| crystal | space group | method | elastic shear modulus [GPa] | E-modulus [GPa] | ν | D_calc [g/cc] | B [GPa] | universal anisotropy index A^U |
|---|---|---|---|---|---|---|---|---|
| Sc6NiP2 | P-62m | r2SCAN meta-GGA | 54.9 | 137 | 0.25 | 3.82 | 91.6 | 0.21 |